Within r2SCAN+rVV10//rev-vdW-DF2, SiIOH(ads) → OH(ads) + SiI(ads) on Mo3Si(110) with Si termination (remark: not checked against measurements) is found to have a reaction energy (each species adsorbed separately) of 0.28 eV.
loss of one Cl atom from adsorbed CH3Cl to the surface, forming CH3* and Cl*, on Si-terminated WSi2(112) in the tetragonal phase was studied in optB88-vdW//rev-vdW-DF2 (remark: not checked against measurements), where its reaction energy (each species adsorbed separately) equals -2.49 eV.
Within RPBE//rev-vdW-DF2, the reaction C2H5* → C2H4* + H* on Al-terminated Al3Ta(110) (remark: not checked against measurements) is found to have a reaction energy (each species adsorbed separately) of 0.91 eV.
The reaction O-H* + Ru(EtCp)(dmpd) → O-Ru(EtCp)* + Hdmpd (Ru(EtCp)(dmpd) = (2,4-dimethylpentadienyl)(ethylcyclopentadienyl)ruthenium) on non-crystalline SiO2 with 4.1 surface OH groups per square nanometer (in-plane cell area 1.45 nm²) was studied in r2SCAN+rVV10 (remark: not checked against measurements; one patch of a glass that a learned potential made; the slab has a lower form), where its reaction energy (from the separated reactants to the adsorbed products) equals -1.03 eV, its reaction energy (from the separated reactants to the separated products) equals 0.88 eV, its reaction energy (from the separated reactants to the separated products, with the surface annealed) equals 0.78 eV and its desorption energy of the gaseous product equals 1.91 eV.